First-principles data

Calculations on boron interstitial migration in MoSi<sub>2</sub> in I4/mmm, #139 with PBEsol on rescaled r2SCAN geometries (remark: not checked against measurements) yield a classical migration barrier in the [001] direction (no zero-point correction) of 2.19 eV and an energy barrier for [001] diffusion with zero-point vibrational energy from r2SCAN of 2.16 eV.